Calculated properties

LDA gives monoclinic CdHg3SeSTe2 [Cm] a polycrystalline shear wave velocity of 1.329 km s⁻¹ and a θD from elastic constants of 143.9 K.